DFT results

Q: What does PBEsol give for 4H-germanium(0001) surface (13.2 Å film, hydrogen-capped)?
A: The surface energy γ relative to the bulk crystal and gas-phase H2 is 0.294 J m-2.